{"compound": "Pd5AuIn4", "space_group": "P4/mmm", "system": "Li substituting for Au, 1 in 4", "method": "r²SCAN+SOC", "remark": "doubtful: it includes the strain energy of another functional's geometry", "substitution energy [eV]": -0.7}